1. quartz (silica) (space group P3₂21, No. 154), technetium substituting for silicon (Tc_Si), charge +2, spin 1/2, about C2 symmetry, nucleus: Tc with 4 O at 1.74 to 1.75 Å, part of the defect and with the most spin: r²SCAN on HSE06 geometries (remark: not checked against measurements; the sign means little, as η is near 1) quadrupole coupling eQVzz/h of ⁹⁹Tc 13.5 MHz
2. diamond cubic silicon, substitutional technetium impurity (Tc_Si), charge 0, spin 1/2, about D2d symmetry, nucleus: Tc with 4 Si at 2.37 Å, part of the defect and with the most spin: r²SCAN on HSE06 geometries (remark: not checked against measurements) quadrupole coupling eQVzz/h of ⁹⁹Tc -28.8 MHz
3. ZnGaInO4 (space group P2/m, No. 10), Tc dopant on a Ga site, Ga and Zn ordered in rows, charge +3, spin 1/2, about Cs symmetry, nucleus: Tc with 5 O at 1.76 to 2.11 Å, part of the defect and with the most spin: PBEsol on HSE06 geometries (remark: not checked against measurements) quadrupole coupling eQVzz/h of ⁹⁹Tc 34.3 MHz